Computed values

MoCl$_{5}$···CH$_{3}$OH precursor complex on the gas-phase protolysis pathway to Mo(CH$_{3}$O)Cl$_{4}$ + HCl, doublet state
functional: ωB97X-D3(BJ)
distance between the Mo and Cl atoms whose bond is broken in the reaction: 2.31 angstrom
Mo-Cl Mayer bond order (bond broken by the reaction): 1.05
distance between the H and O atoms whose bond is broken in the reaction: 0.97 angstrom
H-O Mayer bond order (bond broken by the reaction): 0.93
molybdenum–oxygen distance for the bond that the reaction forms: 2.29 angstrom
Mo-O MBO (bond formed on reaction): 0.32